Simulation summary

Crystal; Symmetry; System; Method; Conduction band minimum below the vacuum level [eV]
MgCs2Cl4; I4/mmm, tetragonal; (100) slab, 12.6 Å film; HSE06 hybrid DFT; 1.33